First-principles data

NbPt3 (P4/mmm), on the lattice of MoPt3 by r2SCAN → electronic density of states near the Fermi level (within about 0.2 eV) 0.726 states/eV per atom, ⟨vF⟩ 5.994 10⁵ m/s, Drude plasma energy ħω_p averaged over directions 7.391 eV, in-plane Drude plasma frequency 8.326 eV, c-axis Drude plasma frequency 5.025 eV, ρ0λ averaged over transport directions 6.230 10⁻¹⁶ Ω m²
Hf2SSe2Te (P3m1), on the lattice of Ge2SSe2Te by r²SCAN+rVV10 → electronic density of states near the Fermi level (within about 0.2 eV) 0.228 states/eV per atom